Calculated properties

* CrFe2P3(010) surface (#62): r2SCAN electron work function 5.32 eV
* antiperovskite Mg3SbN: r2SCAN net magnetic moment μ 0.00 μB per atom
* LaSc2NbS6 (#14): r2SCAN+rVV10 energy relative to the most stable decomposition products 71 meV/atom
* Fe6SeO12 (#148): r2SCAN ΔE_f -1.38 eV atom⁻¹
* Cs2SnI4 (#64): HSE06 calculated E_g^dir 1.32 eV, calculated energy gap including spin-orbit interaction 1.12 eV
* Hf2VMn3 (#194): r2SCAN net magnetic moment μ 0.61 μB per atom
* LuAg3Br6 (#150): r2SCAN+rVV10 average volume per atom 27.0 Å3/atom
* CsRbCu4F12(10-1) surface (#4): r2SCAN+rVV10 surface formation energy 0.53 J/m²
* CsPaTe3 (P63/mmc), no spin: HSEsol ΔE_f -1.09 eV atom⁻¹
* LaNi2NO5 (P1): r2SCAN+U net magnetic moment μ 0.00 μB per atom
* LiFe3Ni3P4 (P-6m2): r2SCAN net magnetic moment μ 0.00 μB per atom
* wurtzite indium(III) nitride: HSE06 calculated E_g^dir 0.67 eV [experiment: band gap 0.7 eV (300 K, direct)]